Calculated properties

| compound | case | method | remark | segregation energy at the most stable site, relative to a substitutional site in bulk Ru (negative = favorable segregation) [eV] |
|---|---|---|---|---|
| (21-31) twin in hcp Ru doped with Sn at the boundary | one solute atom per 0.93 nm² | GGA-PBEsol | the same calculation in r2SCAN missed its lab check | -1.24 |